First-principles data

compound & space group & case & functional & computed lowest direct bandgap [eV] \\
\hline
Pb5GeO8 & P-1 & -2% biaxial strain in the (001) plane & vdW-DF-cx & 2.411 \\
ordered Al$_{0.8}$Ga$_{0.2}$P$_{0.6}$As$_{0.4}$ & Cm & - & DFT (PBEsol) & 1.137 \\
ordered Si$_{0.5}$Ge$_{0.5}$S$_2$ & I$\bar{4}$ & biaxially strained by -2% in the (100) plane & HSE12s & 3.970 \\
CsK2I3 & P-3m1 & - & PBEsol+SOC & 3.392 \\
KC$_2$N$_2$I & C2/m & +2% uniaxial deformation along [010], cell otherwise fixed & DFT (PBEsol) & 4.642 \\
BaLa2MgS5 & I4/mcm & +2% uniaxial strain along [110] & hybrid DFT (HSE06) & 2.343 \\
Ag$_3$Zn$_2$F$_7$ & I4/mmm & pressure: 16 GPa & WC & 1.372 \\
CsSrCO$_3$F & P$\bar{6}$m2 & biaxially strained by -3% in the (11$\bar{2}$0) plane & DD-PBE0 & 8.218 \\
ordered KAl$_{0.5}$Ga$_{0.5}$S$_2$ & C2 & - & DD-r2SCANH & 5.590 \\
Pb$_2$CdSTe$_2$ & I4/mmm & - & TASK & 1.855 \\
Ca$_2$PbCl$_6$ & P$\bar{3}$1m & biaxially strained by -1.5% in the (0001) plane & PBEsol+D3(BJ) & 4.027 \\
C12H12N2Po2 & P-1 & - & HSE06+D3 & 1.653 \\